Calculations on the band of the antisymmetric C-H stretch of CH3 bonded to N (4 modes per cell) at the reacting site after the step SiMe3(NMe2) → SiMe3* + NMe2* on uncovered GaN(10$\bar{1}$0) (slab model with a cell area of 1.0 nm²) with r2SCAN+rVV10 (remark: not checked against measurements; the product may have lower forms) yield an IR intensity per cell with the field normal to the surface of 76 km/mol.

Calculations on the band of the Hf-O stretch of OH bonded to Hf and Ta (mixed with the Ta-O stretch of OH bonded to Hf and Ta; one mode per cell) at the reacting site after the step Ta-O-H* + HfCl4 → Ta-O-HfCl3* + HCl (earlier: TaCl5 binds at O-H and loses Cl as HCl, then H2O replaces the grafted group's Cl with OH, releasing HCl (four times)) on (101)-oriented alpha-cristobalite SiO$_2$ with 4.9 Q3 Si-OH surface sites per nm² (slab model with a cell area of 1.6 nm²) with r2SCAN+rVV10 (remark: not checked against measurements; the product may have lower forms) yield an IR intensity per cell with the field normal to the surface of 3.5 km/mol.